Simulation summary

Compound, Case, Theory, Remark, Result
acac_ad + CH3OH_ad → Hacac_ad + CH3O_ad on the (0001) surface of Co, "Hacac: acetylacetone (enol), acac: acetylacetonate", harmonic transition-state theory on RPBE//rev-vdW-DF2, -, "log10 of the forward rate constant in s⁻¹ (200 °C, per site at unit coverages) 5.7; log10 of the forward rate constant in s⁻¹ (300 °C, per site at unit coverages) 6.8; log10 of the forward rate constant in s⁻¹ (400 °C, per site at unit coverages) 7.5; log10 of the backward rate constant in s⁻¹ (300 °C, per site at unit coverages) 8.2"
reaction Al(CH3CH(CH2)CH3)2(Cp)* → Al(CH3CH(CH2)CH3)2* + (Cp)* on Al-terminated RuAl(100), -, harmonic transition-state theory on RPBE//rev-vdW-DF2, "no saddle, and the path may rise further; the reactant is unbound in this method, so this means little", log10 of the forward rate constant in s⁻¹ (200 °C) 12.0; log10 of the forward rate constant in s⁻¹ (300 °C) 12.1; log10 of the forward rate constant in s⁻¹ (400 °C) 12.1
the reaction Al(N(CH3)2)2Cl* → Al(N(CH3)2)2* + Cl* on Al/Ir-terminated IrAl(110), -, harmonic transition-state theory on rev-vdW-DF2, this method missed its lab check on barriers, "log10 of the forward rate constant in s⁻¹ (200 °C) 6.3; log10 of the forward rate constant in s⁻¹ (300 °C) 7.5; log10 of the forward rate constant in s⁻¹ (400 °C) 8.4; log10 of the backward rate constant in s⁻¹ (300 °C, per site at unit coverages) 8.8; log10 of the reaction probability per collision from the gas (300 °C) 0.0"
*CO2 → *CO + *O over Ru(10-11), -, harmonic transition-state theory on RPBE//rev-vdW-DF2, "the reactant is unbound in this method, so this means little", log10 of the forward rate constant in s⁻¹ (200 °C) 12.7; log10 of the forward rate constant in s⁻¹ (300 °C) 12.9; log10 of the forward rate constant in s⁻¹ (400 °C) 13.0
CH2CNH(ads) → CH2CN(ads) + H(ads) on Si-terminated CoSi2(111), -, harmonic transition-state theory on r2SCAN+rVV10//rev-vdW-DF2, the same calculation in rev-vdW-DF2 missed its lab check on barriers, "log10 of the forward rate constant in s⁻¹ (200 °C) -3.4; log10 of the forward rate constant in s⁻¹ (300 °C) -0.5; log10 of the forward rate constant in s⁻¹ (400 °C) 1.5; log10 of the backward rate constant in s⁻¹ (300 °C, per site at unit coverages) 2.4; log10 of the reaction probability per collision from the gas (300 °C) 0.0"
Mo(CH2CHCH2)* + O* -> Mo* + CH2CH(CH2)O* on molybdenum(110), -, harmonic transition-state theory on rev-vdW-DF2, "this method missed its lab check on barriers; only an estimate, as no saddle converged", "log10 of the forward rate constant in s⁻¹ (200 °C, per site at unit coverages) -8.5; log10 of the forward rate constant in s⁻¹ (300 °C, per site at unit coverages) -4.7; log10 of the forward rate constant in s⁻¹ (400 °C, per site at unit coverages) -2.0; log10 of the backward rate constant in s⁻¹ (300 °C, per site at unit coverages) 11.6"
surface reaction Al(Me-amd)Cl(ads) → Al(Me-amd)(ads) + Cl(ads) on NiAl(110) with mixed Al/Ni termination, "Me-amd: N,N'-dimethylacetamidinate", harmonic transition-state theory on RPBE//rev-vdW-DF2, -, "log10 of the forward rate constant in s⁻¹ (200 °C) 11.2; log10 of the forward rate constant in s⁻¹ (300 °C) 11.8; log10 of the forward rate constant in s⁻¹ (400 °C) 12.3; log10 of the backward rate constant in s⁻¹ (300 °C, per site at unit coverages) 13.1"
the reaction CoH(PF2)* → Co(PF2)* + H* on Al/Co-terminated CoAl(110), -, harmonic transition-state theory on RPBE//rev-vdW-DF2, -, "log10 of the forward rate constant in s⁻¹ (200 °C) 12.3; log10 of the forward rate constant in s⁻¹ (300 °C) 12.4; log10 of the forward rate constant in s⁻¹ (400 °C) 12.5; log10 of the backward rate constant in s⁻¹ (300 °C, per site at unit coverages) 11.3"
SiCl2CH3* dissociation into CH3* and SiCl2* on the Ni/Si-terminated NiSi(111) surface, -, harmonic transition-state theory on RPBE//rev-vdW-DF2, -, "log10 of the forward rate constant in s⁻¹ (200 °C) 1.2; log10 of the forward rate constant in s⁻¹ (300 °C) 3.2; log10 of the forward rate constant in s⁻¹ (400 °C) 4.6; log10 of the backward rate constant in s⁻¹ (300 °C, per site at unit coverages) -0.6"
*CH3N(CH)CH2 → *CH3N(CH)CH + *H over Ir(111), -, harmonic transition-state theory on RPBE//rev-vdW-DF2, -, "log10 of the forward rate constant in s⁻¹ (200 °C) 11.3; log10 of the forward rate constant in s⁻¹ (300 °C) 11.8; log10 of the forward rate constant in s⁻¹ (400 °C) 12.1; log10 of the backward rate constant in s⁻¹ (300 °C, per site at unit coverages) 6.8"
dissociation of adsorbed Mo(NH2)Br into adsorbed Mo(NH)Br and H on Mo/N-terminated β-Mo2N(001), -, harmonic transition-state theory on RPBE//rev-vdW-DF2, the program warned about an electronic state, log10 of the forward rate constant in s⁻¹ (200 °C) 1.6; log10 of the forward rate constant in s⁻¹ (300 °C) 3.7; log10 of the forward rate constant in s⁻¹ (400 °C) 5.1
surface reaction TiF4(ads) + SiCl3(ads) → TiF3(ads) + SiCl3F(ads) on Si-terminated C54 TiSi2(111), -, harmonic transition-state theory on r2SCAN+rVV10//rev-vdW-DF2, "the same calculation in rev-vdW-DF2 missed its lab check on barriers; a lower path, on which other bonds change too, may exist; further bonds break past the saddle", "log10 of the forward rate constant in s⁻¹ (200 °C, per site at unit coverages) -3.8; log10 of the forward rate constant in s⁻¹ (300 °C, per site at unit coverages) -1.3; log10 of the forward rate constant in s⁻¹ (400 °C, per site at unit coverages) 0.4; log10 of the backward rate constant in s⁻¹ (300 °C, per site at unit coverages) -0.9"